Computed values

Task: estimate the RPBE//rev-vdW-DF2 result for the reaction Sc(CH3NC(CH3)NCH2)* → Sc* + CH3NC(CH3)NCH2* on Sc/Si-terminated ScSi(010) (axes c < a < b) (remark: the program warned about an electronic state).
Answer: activation energy from the adsorbed reactant 1.56 eV

Q: What does RPBE//rev-vdW-DF2 give for CCHCHCCHC(a) → CCHCHC(a) + CHC(a) on nitrogen-precovered rhodium (111) at 4.0 N nm⁻² (simulation cell of 1.01 nm² in the surface plane) (remark: the layer rearranges into a higher form than its reference, and a lower one may exist)?
A: The activation energy from the adsorbed reactant is 1.46 eV.

Q: What does RPBE//rev-vdW-DF2 give for the reaction Mo(cyclo[CCHCHCHCHCH])(C6H6)* → Mo(C6H6)* + cyclo[CCHCHCHCHCH]* on Si-terminated tetragonal MoSi2(112) (remark: the path may rise further; only an estimate, as no saddle converged)?
A: The activation energy from the adsorbed reactant is 0.64 eV.

Q: What does RPBE//rev-vdW-DF2 give for the reaction Ru(dmbd)* → Ru(CH3C(CH2)C(CH2)CH2)* + H* on Ru(10-15) (dmbd: 2,3-dimethylbutadiene) (remark: the barrier may be too low, as DFT didn't follow the whole path)?
A: The activation energy from the adsorbed reactant is 0.44 eV.

Q: What does r2SCAN+rVV10//rev-vdW-DF2 give for the reaction WI* → W* + I* on Si-terminated tetragonal WSi2(112) (remark: the same calculation in rev-vdW-DF2 missed its lab check)?
A: The activation energy from the adsorbed reactant is 1.74 eV.

Q: What does RPBE//rev-vdW-DF2 give for the surface reaction NH2NH_ads → NH2_ads + NH_ads at the N/Ti-terminated (100) surface of TiN?
A: The activation energy from the adsorbed reactant is 0.84 eV.

Task: estimate the RPBE//rev-vdW-DF2 result for the reaction SiO* → O* + Si* on Al/Ni-terminated NiAl(110).
Answer: activation energy from the adsorbed reactant 0.61 eV and transition-state energy relative to the gas-phase reactant -1.04 eV

Task: estimate the optB88-vdW//rev-vdW-DF2 result for the reaction HfBr* → Hf* + Br* on Si-terminated HfSi(210) (axes b < c < a) (remark: the same calculation in rev-vdW-DF2 missed its lab check).
Answer: activation energy from the adsorbed reactant 0.98 eV

Q: What does rev-vdW-DF2 give for Ir(CO)3* → Ir(CO)2* + CO* on Ir(111) (remark: this method missed its lab check)?
A: The activation energy from the adsorbed reactant is 0.08 eV.

Task: estimate the optB88-vdW//rev-vdW-DF2 result for the dissociation of adsorbed SiCl2CH3 to adsorbed CH3 and SiCl2 on Si-terminated TiSi(210) (lattice constants b < c < a) (remark: the same calculation in rev-vdW-DF2 missed its lab check).
Answer: activation energy from the adsorbed reactant 1.36 eV

Task: estimate the rev-vdW-DF2 result for the reaction SiH2OH* → SiH2* + OH* on Ru/Si-terminated CsCl-type RuSi(110) (remark: this method missed its lab check; the saddle is mainly another motion than the bond's breaking).
Answer: activation energy from the adsorbed reactant 1.36 eV

Task: estimate the RPBE//rev-vdW-DF2 result for the reaction AlH2(N(CH3)2)* → AlH2* + N(CH3)2* on Al-terminated γ-TiAl(110).
Answer: activation energy from the adsorbed reactant 0.81 eV and transition-state energy relative to the gas-phase reactant -0.68 eV

Q: What does RPBE//rev-vdW-DF2 give for the reaction Al(N(CH3)2)(CH3)2* → Al(CH3)2* + N(CH3)2* on Mo(111) (remark: only an estimate, as no saddle converged)?
A: The activation energy from the adsorbed reactant is 0.36 eV and the transition-state energy relative to the gas-phase reactant is -1.65 eV.

Task: estimate the RPBE//rev-vdW-DF2 result for the surface reaction CH3NCH_ads → CH3N_ads + CH_ads at the Al/Rh-terminated (110) surface of RhAl.
Answer: activation energy from the adsorbed reactant 1.64 eV

Q: What does optB88-vdW//rev-vdW-DF2 give for the elementary step WOF3* + * → WOF2* + F* on W(110) (remark: the same calculation in rev-vdW-DF2 missed its lab check)?
A: The activation energy from the adsorbed reactant is 0.77 eV.

Task: estimate the RPBE//rev-vdW-DF2 result for CHCC* → CH* + C2* on Ni(111).
Answer: activation energy from the adsorbed reactant 1.21 eV

Task: estimate the rev-vdW-DF2 result for the reaction CH2NH2* → CH2* + NH2* on Si/Ti-terminated C54-TiSi2(131) (axes a < b < c) (remark: this method missed its lab check).
Answer: activation energy from the adsorbed reactant 0.85 eV

Q: What does optB88-vdW//rev-vdW-DF2 give for the reaction Mo(NH2)F* → Mo(HF)(NH)* on Mo/N-terminated β-Mo2N(001) (remark: the same calculation in rev-vdW-DF2 missed its lab check)?
A: The activation energy from the adsorbed reactant is 2.51 eV.

Task: estimate the rev-vdW-DF2 result for the reaction Ir(C2H4)(Cp)* → Ir(Cp)* + C2H4* on Si-terminated IrSi(011) (axes b < a < c) (remark: this method missed its lab check).
Answer: activation energy from the adsorbed reactant 0.60 eV

Q: What does optB88-vdW//rev-vdW-DF2 give for the dissociation step *CCC → *C2 + *C on the Si-terminated (10-12) facet of NbSi2 (remark: the same calculation in rev-vdW-DF2 missed its lab check; the surface itself rearranges; the saddle has no imaginary mode on a rigid slab; the barrier may be too low, as DFT didn't follow the whole path)?
A: The activation energy from the adsorbed reactant is 2.09 eV.

Q: What does optB88-vdW//rev-vdW-DF2 give for the reaction TaCp(CO)4* → Ta(cyclo[CCHCHCHCH])(CO)4* + H* on Si-terminated TaSi2(10-12) (remark: the same calculation in rev-vdW-DF2 missed its lab check; the surface itself rearranges)?
A: The activation energy from the adsorbed reactant is 1.12 eV and the transition-state energy relative to the gas-phase reactant is -0.08 eV.

Q: What does optB88-vdW//rev-vdW-DF2 give for the reaction Ni(CH2CCH2)(Cp)* → Ni(Cp)* + CH2CCH2* on Si-terminated NiSi2(111) (remark: the same calculation in rev-vdW-DF2 missed its lab check; the barrier may be far too high, as the path may not begin at the reactant's lowest pose)?
A: The activation energy from the adsorbed reactant is 0.60 eV.

Task: estimate the RPBE//rev-vdW-DF2 result for C2H5(ads) → C2H4(ads) + H(ads) on ε-TaN(10-11) (N termination).
Answer: activation energy from the adsorbed reactant 0.31 eV

Task: estimate the rev-vdW-DF2 result for loss of one F atom from adsorbed SiFI2 to the surface, forming SiI2* and F*, on Si-terminated CoSi2(111) (remark: this method missed its lab check).
Answer: activation energy from the adsorbed reactant 0.50 eV

Task: estimate the RPBE//rev-vdW-DF2 result for the reaction N(CH3)3* → CH3N(CH2)CH3* + H* on Co(0001).
Answer: activation energy from the adsorbed reactant 1.06 eV and transition-state energy relative to the gas-phase reactant 1.14 eV

Task: estimate the RPBE//rev-vdW-DF2 result for the elementary step SiH3CH3* + * → SiH2CH3* + H* on Cu(111) (remark: the reactant is unbound in this method, so this means little).
Answer: activation energy from the adsorbed reactant 0.08 eV

Q: What does r2SCAN+rVV10//rev-vdW-DF2 give for the reaction ScHI2* → ScI2* + H* on Al/Sc-terminated Al3Sc(111) (remark: the same calculation in rev-vdW-DF2 missed its lab check)?
A: The activation energy from the adsorbed reactant is 0.19 eV.

Q: What does rev-vdW-DF2 give for the surface reaction SiF3_ads → SiF2_ads + F_ads on NiSi(010) terminated by both Ni and Si atoms (axis convention b < a < c) (remark: this method missed its lab check)?
A: The activation energy from the adsorbed reactant is 0.36 eV.

Q: What does optB88-vdW//rev-vdW-DF2 give for *Al(C2H5)2Cl → *Al(C2H5)2 + *Cl on the Al/Ir-terminated IrAl(110) facet (remark: the same calculation in rev-vdW-DF2 missed its lab check)?
A: The activation energy from the adsorbed reactant is 0.29 eV and the transition-state energy relative to the gas-phase reactant is -1.78 eV.

Q: What does rev-vdW-DF2 give for the reaction Cu(hfac)(vtms)* → Cu(hfac)* + vtms* on Al-terminated θ-CuAl2(001) precovered with 5.5 CH3 per nm² (1.83 nm² cell, hfac: hexafluoroacetylacetonate, vtms: vinyltrimethylsilane, SiC5H12) (remark: this method missed its lab check on clean surfaces' barriers; the surface itself rearranges; the layer rearranges into a higher form than its reference, and a lower one may exist; it may split as it lands; the saddle has no imaginary mode on a rigid slab; further bonds break past the saddle)?
A: The activation energy from the adsorbed reactant is 1.16 eV.

Q: What does rev-vdW-DF2 give for the surface reaction CH2CN_ads → CH2_ads + CN_ads at the Co/Si-terminated (100) surface of CoSi (remark: this method missed its lab check)?
A: The activation energy from the adsorbed reactant is 0.95 eV.